r²SCAN+rVV10 gives one Ar atom in glassy Sc<sub>2</sub>O<sub>3</sub> (diffusion bottleneck in a single cell, its center 2.05 Å from the closest atom of the guest-free glass, closest contact d(Ar–O) = 2.46 Å) (remark: a learned potential made the glass; bonds of the glass change; the gas only turns or shifts at the saddle; a lower path may be missing) a diffusion jump length λ of 0.2 angstrom, a maximum host-atom displacement between the endpoints of the migration step of 2.5 angstrom, a single-jump E<sub>a</sub> from the less stable side (coarser settings) of 0.60 eV and a barrier height of that single hop above the lower of its two minima, at coarser numerical settings of 1.38 eV.

r²SCAN+rVV10 predicts that one CH4 molecule in glassy As<sub>2</sub>Se<sub>3</sub> (diffusion bottleneck in a single cell, its center 2.43 Å from the closest atom of the guest-free glass, closest contact d(H–Se) = 2.44 Å) (remark: a learned potential made the glass; a lower path may be missing) has a diffusion jump length λ of 3.0 angstrom, a maximum host-atom displacement between the endpoints of the migration step of 1.2 angstrom, a single-jump E<sub>a</sub> from the less stable side (coarser settings) of 0.19 eV and a barrier height of that single hop above the lower of its two minima, at coarser numerical settings of 0.38 eV.